Calculated properties

VSiC2 (P63mc) was studied in GGA-PBEsol, where its E_f equals 0.08 eV per atom. LuV6Si6 (lutetium vanadium silicide) (P6/mmm, #191) was studied in GGA-PBE, where its E_f equals -0.51 eV per atom. Zr2PtCu (P4/mmm) was studied in RPBE, where its E_f equals -0.54 eV per atom. Y2ScAlN4 (yttrium scandium aluminum nitride) (P2/m, #10) was studied in PET-MAD-S 1.6 (machine-learned potential), where its E_f equals -1.74 eV per atom.